{"compound": "beta-trisilicon tetranitride", "system": "P incorporated on the Si sublattice complexed with P incorporated on the Si sublattice, charge +1, spin 1/2, about C1 symmetry, nucleus: P with 4 N at 1.68 to 2.08 Å, part of the defect and with the most spin", "method": "HSE", "remark": "this charge is never the stable one", "spin density integrated over the atom's Voronoi cell [electrons]": 0.438, "spin-up minus spin-down s occupation in the atom's PAW sphere [electrons]": 0.142, "p-orbital spin population in the atom's PAW sphere [electrons]": 0.208, "atomic d spin population ρd (PAW sphere) [electrons]": 0.016}
{"compound": "an isolated pair of neutral Ne and Ge atoms", "system": "lowest electronic state found, relative to the separate atoms", "method": "scalar-relativistic PBE0", "remark": "not checked against measurements", "interatomic potential at 1.6 Å [eV]": 3.365, "interatomic potential at 1.8 Å [eV]": 1.539, "interatomic potential at 2 Å [eV]": 0.704, "interatomic potential at 2.2 Å [eV]": 0.311, "interatomic potential at 2.4 Å [eV]": 0.127, "interatomic potential at 2.6 Å [eV]": 0.045}